Simulation summary

compound; symmetry; method; result
Mg6PtIn2; P-62m; r2SCAN; "Fermi-level DOS projected onto Pt 5d orbitals (per eV per Pt atom) 0.13; Fermi-level DOS projected onto In 5s orbitals (per eV per In atom) 0.051; Fermi-level DOS projected onto In 5p orbitals (per eV per In atom) 0.66"
Sm2Fe17N3; R-3m; r2SCAN; "Fermi-level DOS projected onto Sm 5d orbitals (per eV per Sm atom) 0.28; Fermi-level DOS projected onto Fe 3d orbitals (per eV per Fe atom) 0.32; Fermi-level DOS projected onto N 2p orbitals (per eV per N atom) 0.25"
Ba2Au4In3Sb; P-4m2; r2SCAN; "Fermi-level DOS projected onto Ba 5d orbitals (per eV per Ba atom) 0.77; Fermi-level DOS projected onto Au 5d orbitals (per eV per Au atom) 0.12; Fermi-level DOS projected onto In 5s orbitals (per eV per In atom) 0.086; Fermi-level DOS projected onto In 5p orbitals (per eV per In atom) 0.90; Fermi-level DOS projected onto Sb 5s orbitals (per eV per Sb atom) 0.14; Fermi-level DOS projected onto Sb 5p orbitals (per eV per Sb atom) 0.44"
Y2CP; P1; r2SCAN; "Fermi-level DOS projected onto Y 4d orbitals (per eV per Y atom) 0.24; Fermi-level DOS projected onto C 2p orbitals (per eV per C atom) 0.16; Fermi-level DOS projected onto P 3p orbitals (per eV per P atom) 0.055"
Sc2Mo2Ge2C; C2/m; r2SCAN; "Fermi-level DOS projected onto Sc 3d orbitals (per eV per Sc atom) 0.25; Fermi-level DOS projected onto Mo 4d orbitals (per eV per Mo atom) 0.40; Fermi-level DOS projected onto Ge 4s orbitals (per eV per Ge atom) 0.011; Fermi-level DOS projected onto Ge 4p orbitals (per eV per Ge atom) 0.072; Fermi-level DOS projected onto C 2p orbitals (per eV per C atom) 0.049"
Pt5CdGe; P4/mmm; r2SCAN; "Fermi-level DOS projected onto Pt 5d orbitals (per eV per Pt atom) 0.62; Fermi-level DOS projected onto Cd 4d orbitals (per eV per Cd atom) 0.027; Fermi-level DOS projected onto Ge 4s orbitals (per eV per Ge atom) 0.065; Fermi-level DOS projected onto Ge 4p orbitals (per eV per Ge atom) 0.37"
Sc5Mg4Pd2; Pbam; r2SCAN; "Fermi-level DOS projected onto Sc 3d orbitals (per eV per Sc atom) 1.34; Fermi-level DOS projected onto Pd 4d orbitals (per eV per Pd atom) 0.088"
Ta2NbCr; P4/mmm; r2SCAN; "Fermi-level DOS projected onto Ta 5d orbitals (per eV per Ta atom) 0.80; Fermi-level DOS projected onto Nb 4d orbitals (per eV per Nb atom) 1.03; Fermi-level DOS projected onto Cr 3d orbitals (per eV per Cr atom) 1.17"
Co5Si; Cmmm; r2SCAN; "Fermi-level DOS projected onto Co 3d orbitals (per eV per Co atom) 0.73; Fermi-level DOS projected onto Si 3p orbitals (per eV per Si atom) 0.19"
Sr2Cu3AgGa4; P-4m2; r2SCAN; "Fermi-level DOS projected onto Sr 4d orbitals (per eV per Sr atom) 0.54; Fermi-level DOS projected onto Cu 3d orbitals (per eV per Cu atom) 0.11; Fermi-level DOS projected onto Ag 4d orbitals (per eV per Ag atom) 0.079; Fermi-level DOS projected onto Ga 4s orbitals (per eV per Ga atom) 0.048; Fermi-level DOS projected onto Ga 4p orbitals (per eV per Ga atom) 0.63"
Pd7In3; C2/m; r2SCAN; "Fermi-level DOS projected onto Pd 4d orbitals (per eV per Pd atom) 0.21; Fermi-level DOS projected onto In 5s orbitals (per eV per In atom) 0.071; Fermi-level DOS projected onto In 5p orbitals (per eV per In atom) 0.26"
MgAg4Ga3; C2/m; r2SCAN; "Fermi-level DOS projected onto Ag 4d orbitals (per eV per Ag atom) 0.055; Fermi-level DOS projected onto Ga 4s orbitals (per eV per Ga atom) 0.12; Fermi-level DOS projected onto Ga 4p orbitals (per eV per Ga atom) 0.39"
CaNiAlSi2; I-4m2; r2SCAN; "Fermi-level DOS projected onto Ca 3d orbitals (per eV per Ca atom) 0.25; Fermi-level DOS projected onto Ni 3d orbitals (per eV per Ni atom) 0.34; Fermi-level DOS projected onto Al 3p orbitals (per eV per Al atom) 0.073; Fermi-level DOS projected onto Si 3p orbitals (per eV per Si atom) 0.20"
MnAu8In2; C2/m; r2SCAN; "Fermi-level DOS projected onto Mn 3d orbitals (per eV per Mn atom) 0.34; Fermi-level DOS projected onto Au 5d orbitals (per eV per Au atom) 0.076; Fermi-level DOS projected onto In 5s orbitals (per eV per In atom) 0.13; Fermi-level DOS projected onto In 5p orbitals (per eV per In atom) 0.37"
Ni3Cu; Cmmm; r2SCAN; "Fermi-level DOS projected onto Ni 3d orbitals (per eV per Ni atom) 1.07; Fermi-level DOS projected onto Cu 3d orbitals (per eV per Cu atom) 0.29"
La2Zn4Al3Sn; P-4m2; r2SCAN; "Fermi-level DOS projected onto La 5d orbitals (per eV per La atom) 0.45; Fermi-level DOS projected onto La 4f orbitals (per eV per La atom) 0.11; Fermi-level DOS projected onto Zn 3d orbitals (per eV per Zn atom) 0.009; Fermi-level DOS projected onto Al 3p orbitals (per eV per Al atom) 0.26; Fermi-level DOS projected onto Sn 5s orbitals (per eV per Sn atom) 0.094; Fermi-level DOS projected onto Sn 5p orbitals (per eV per Sn atom) 0.21"